* O vacancy near the interface of SiO2 on Si3N4 (model 2), at a depth of 0.6 Å in amorphous SiO2 from interface 1, 2-fold coordinated by Si: r2SCAN meta-GGA (remark: one site in one model; the same calculation in HSE06 missed its lab check) (+2/0) charge transition level above the VBM of amorphous Si3N4 0.10 eV, (0/-1) charge transition level above the VBM of amorphous Si3N4 2.71 eV